First-principles data

r2SCAN meta-GGA gives CsV4S8 (C2) an incompressibility of 24 GPa.
r2SCAN+rVV10 gives the (0001) surface of ilmenite NaBiO3 (R-3) an electron affinity (semilocal DFT) of 4.37 eV and a semilocal ionisation potential IP = E_vac − EV of 6.08 eV.
r2SCAN+rVV10 predicts that the (12-32) surface of Ca3Al2O6 (R3) has an E_surf of 1.47 J m-2.
r2SCAN meta-GGA predicts that the neutral point defect V_N in TiScN2 (I41/amd) (N-rich chemical potentials) has an E_f of 3.67 eV.
r2SCAN meta-GGA gives Co3Fe2Ge(100) (Immm) an E_surf of 2.23 J m-2.
r2SCAN+U gives GaHoO3 (Pnma) (remark: 4f moments left out) a magnetization M of 0.00 Bohr magnetons per atom.
r2SCAN meta-GGA gives Ba4As3 (I-43d) a density ρ of 5.16 g/cm3, a signed distance to the hull of all other phases (positive above) of 46 meV per atom, an energy of cohesion of 3.69 eV atom⁻¹ and a density of states at the Fermi level of 1.24 per eV per atom.
r2SCAN meta-GGA predicts that AlSi31O64 (C2) has a theoretical band gap of 0.21 eV.
r2SCAN meta-GGA gives okayamalite (Ca2SiB2O7) an elongation of the equilibrium crystal shape of 1.01, a flatness of the Wulff polyhedron of 1, a Wulff area fraction of the main facet family of 66 %, a Wulff-shape surface energy Σγ_hkl A_hkl/ΣA_hkl of 0.911 J m-2, an energy of formation for a particle 5 nanometres in size of -3.002 eV atom⁻¹ and a Wulff crystal sphericity of 0.90.
r2SCAN+rVV10 predicts that AlNd5Se4 (I4/m) has a cell volume per atom of 27.1 Å^3/atom.
r2SCAN meta-GGA predicts that NiMgLa2O6 (R-3) has a magnetization M of 0.00 Bohr magnetons per atom.
r2SCAN meta-GGA predicts that CuW23N48 (C222) has a magnetization M of 0.07 Bohr magnetons per atom.
DFT (PBEsol) predicts that InBiBa4O8 (Cmmm) has a density ρ of 6.99 g/cm3 and a signed distance to the hull of all other phases (positive above) of -56 meV per atom.
r2SCAN+U predicts that CoHF3 (P21/c) has an incompressibility of 50 GPa.
r2SCAN meta-GGA gives the neutral point defect V_N in ZrHf2N4 (C2/m) a net moment change per monovacancy (ΔM_vac) of 0.00 μ_B.
HSE06 with spin-orbit coupling where it matters, over all directions predicts that ZnBaO2 (P3121) has a conduction-band effective mass of 0.40 mₑ.
a learned potential, on slabs that it relaxed and DFT didn't predicts that SrZrO3 (Pnma) (face: (0 1 1)) has a mean surface energy γ of the equilibrium morphology (slabs relaxed by ML force field, not by DFT) of 1.46 J m-2, a percentage area of the dominant form in the equilibrium habit, from slabs optimised with a machine-learned interatomic potential and not DFT of 41 %, an equilibrium crystal shape (ECS) flatness (slabs relaxed by ML potential, not DFT) of 1, a Wulff shape elongation (MLIP-relaxed slabs, no DFT relaxation) of 1.01, a sphericity Ψ of the Wulff construction from slabs optimized with a machine-learned interatomic potential and not with DFT of 0.94 and an A({011})/A_total in the Wulff construction (slabs relaxed by MLIP only, not DFT) of 0.00 %.
r2SCAN meta-GGA predicts that MgY3(30-31) (P63/mmc) has a vacuum work function of 3.32 eV.
r2SCAN+rVV10 predicts that Zn2GeSe4(101) (I-42m) has an electron affinity (semilocal DFT) of 4.13 eV and a semilocal ionisation potential IP = E_vac − EV of 6.11 eV.
r2SCAN meta-GGA gives InAg6Mg2 (I4/mmm) a magnetization M of 0.00 Bohr magnetons per atom.
r2SCAN meta-GGA predicts that Ni2La3Si3 (Cmcm) has a density ρ of 6.07 g/cm3, a signed distance to the hull of all other phases (positive above) of 53 meV per atom, an energy of cohesion of 5.11 eV atom⁻¹ and a density of states at the Fermi level of 0.50 per eV per atom.
band alignment in G0W0 (on r2SCAN's bands) gives CdK4O3(010) (Cc) a G0W0 ionization potential of 4.08 eV and a one-shot GW electron affinity at the most stable facet of 0.88 eV.
HSE06+D3 gives BiSb7Te12 (C2/m) a theoretical band gap of 0.23 eV.
HSE06 hybrid DFT predicts that CdCu2GeTe3S (Cm) has a theoretical band gap of 0.74 eV.
r2SCAN meta-GGA gives AlFe6Ge (P4/mmm) a highest magnetic moment on any atom of 2.58 μ_B and a saturation magnetic polarisation Js of 1.41 T.
r2SCAN meta-GGA predicts that Ti2NbSi (P42/n) has a cell volume per atom of 16.4 Å^3/atom.
r2SCAN meta-GGA gives half-Heusler LiMgSb (F-43m) a hydrogenic donor binding energy of 29.8 meV, an aB* of a hydrogen-like donor of 19.2 Å and a static permittivity εs in the screened Coulomb potential of a point charge of 12.4.
HSE06 hybrid DFT gives Ga2Ra2O5 (Pbca) a theoretical Eg (direct) of 4.29 eV.
DFT (PBEsol) predicts that Pd48BP15 (Cm) has a modulus of rigidity (G) of 38 GPa and a tensile modulus of 107 GPa.
QSGW gives GaHg2AgS4 (I-42m) a theoretical band gap of 1.65 eV.
r2SCAN meta-GGA predicts that GdPtZn2 (Cmcm) has a magnetization M of 1.84 Bohr magnetons per atom.
r2SCAN meta-GGA gives Sc5C2Br9 (P-1) (remark: with most of the surface rearranged) an elongation of the equilibrium crystal shape of 2.16, a flatness of the Wulff polyhedron of 1.03, a Wulff area fraction of the main facet family of 32 %, a Wulff-shape surface energy Σγ_hkl A_hkl/ΣA_hkl of 0.142 J m-2, an energy of formation for a particle 5 nanometres in size of -1.585 eV atom⁻¹ and a Wulff crystal sphericity of 0.80.